β-Si3N4(0001) slab with surface densities of 6.0 nm⁻² for Cl and 6.0 nm⁻² for NH, (cyclopentadienyl)tris(dimethylamido)hafnium adsorbed, 1.50 nm² cell by transition-state theory on r2SCAN+rVV10 (remark: not checked against measurements) → log10 of the rate constant of molecular desorption in s⁻¹ (150 °C) 12.7
Cu(111) (clean surface), HfCl4 adsorbed on a full inhibitor layer of phenylphosphonic acid (bound by PhPO3H2 → PC6H6O3* + ½ H2; 4.7 per nm²), 1.48 nm² cell by transition-state theory on r2SCAN+rVV10 (remark: not checked against measurements; with estimated vibrations) → log10 of the rate constant of molecular desorption in s⁻¹ (150 °C) 12.6
clean (100) surface of TiN, (ethylcyclopentadienyl)(pyrrolyl)ruthenium adsorbed on a full inhibitor layer of butanethiol (bound by BuSH → C4H9S* + ½ H2; 5.6 per nm²), 1.78 nm² cell by transition-state theory on optB88-vdW//r2SCAN+rVV10 (remark: not checked against measurements; its electronic state is in doubt; the reference layer relaxed to a lower form; with estimated vibrations) → log10 of the rate constant of molecular desorption in s⁻¹ (150 °C) 12.2
Ru(0001) (clean surface), bis(ethylcyclopentadienyl)ruthenium adsorbed on a full inhibitor layer of butylsilane (bound by SiH3(nBu) → SiC4H10* + H2; 6.3 per nm²), less one molecule per cell,, 1.57 nm² cell by transition-state theory on r2SCAN+rVV10 (remark: not checked against measurements; the reference layer relaxed to a lower form; with estimated vibrations) → log10 of the rate constant of molecular desorption in s⁻¹ (150 °C) 11.9
W(110) (clean surface), H2 adsorbed on a full inhibitor layer of ethanethiol (bound by EtSH → C2H5S* + ½ H2; 6.1 per nm²), 1.48 nm² cell by transition-state theory on optB88-vdW//r2SCAN+rVV10 (remark: r2SCAN+rVV10 missed its lab check on layers' densities and losses) → log10 of the rate constant of molecular desorption in s⁻¹ (150 °C) 11.3, log10 of the rate constant of molecular desorption in s⁻¹ (250 °C) 11.2, log10 of the rate constant of molecular desorption in s⁻¹ (350 °C) 11.2, log10 of the rate constant of molecular desorption in s⁻¹ (450 °C) 11.1
a-SiO2 slab with 4.1 surface OH per nm², (tert-butylimido)tris(dimethylamido)tantalum adsorbed on a full inhibitor layer of (dimethylamino)trimethylsilane (bound by SiMe3(NMe2) + H* → SiC3H9* + C2H7N; 2.8 per nm²), less one molecule per cell,, 1.45 nm² cell by transition-state theory on r2SCAN+rVV10 (remark: not checked against measurements; one patch of a glass that a learned potential made; the slab has a lower form; with estimated vibrations) → log10 of the rate constant of molecular desorption in s⁻¹ (150 °C) 12.0
a-HfO2 slab with 6.7 surface OH per nm², trimethylindium adsorbed on a full inhibitor layer of (dimethylamino)trimethylsilane (bound by SiMe3(NMe2) + H* → SiC3H9* + C2H7N; 2.5 per nm²), 1.19 nm² cell by transition-state theory on r2SCAN+rVV10 (remark: not checked against measurements; one patch of a glass that a learned potential made; with estimated vibrations) → log10 of the rate constant of molecular desorption in s⁻¹ (150 °C) 12.2
amorphous WO3 with 4.1 OH per nm² (a model of tungsten's native oxide), carrying the product of O-H* + Mo(MeCp)(CO)2(NO) → O-Mo(CO)2(NO)* + MeCpH, H2 adsorbed, 1.46 nm² cell by transition-state theory on r2SCAN+rVV10 (remark: not checked against measurements; includes a rearrangement of the surface; one patch of a glass that a learned potential made; the precursor's own reaction is doubtful) → log10 of the rate constant of molecular desorption in s⁻¹ (150 °C) 12.8
a-Al2O3 slab with 7.2 surface OH per nm², MoCl5 adsorbed on a full inhibitor layer of (dimethylamino)dimethyl(3,3,3-trifluoropropyl)silane (bound by SiMe2(C2H4CF3)(NMe2) + H* → SiC5H10F3* + C2H7N; 1.8 per nm²), 1.11 nm² cell by transition-state theory on r2SCAN+rVV10 (remark: not checked against measurements; one patch of a glass that a learned potential made; the slab has a lower form; with estimated vibrations) → log10 of the rate constant of molecular desorption in s⁻¹ (250 °C) 11.5